VTi5Al2 in R-3m; DFT (PBEsol); E_f -0.2 eV atom⁻¹
Ge2HfZrO6 in Pm; HSE06 hybrid DFT; E_f -2.6 eV atom⁻¹
Cr3Ge in P63/mmc; HSE06 hybrid DFT; E_f 0.8 eV atom⁻¹
Cu6Sn in R-3m; r2SCAN meta-GGA; E_f 0.1 eV atom⁻¹
CsSnSb in P63mc; PBEsol+D3(BJ); E_f -0.4 eV atom⁻¹
MnFe2Sn in P4/mmm; SevenNet-0 (machine-learned potential) (remark: doubtful: it relaxed to a cell whose proportions differ from the given one's by over 8%); E_f 0.1 eV atom⁻¹
RuCo3Si8 in Cmmm; r2SCAN meta-GGA; E_f -0.4 eV atom⁻¹
C8Br8O2Te2 in P-1; DFT-LDA (remark: doubtful: it includes the strain energy of another functional's geometry); E_f 0.1 eV atom⁻¹
copper lead tungsten selenide (Cu6PbWSe8) in F-43m; DFT (PBEsol); E_f -0.2 eV atom⁻¹
lanthanum osmium iridium silicide (La2OsIrSi4) in Amm2; AM05 (remark: doubtful: it includes the strain energy of another functional's geometry); E_f -0.9 eV atom⁻¹
barium gold lithium germanide (BaAuLiGe2) in I-4m2; rSCAN (remark: doubtful: it includes the strain energy of another functional's geometry); E_f -0.6 eV atom⁻¹
Ca3AsClBr2 in P4/mmm; RPA@r²SCAN; E_f -2.1 eV atom⁻¹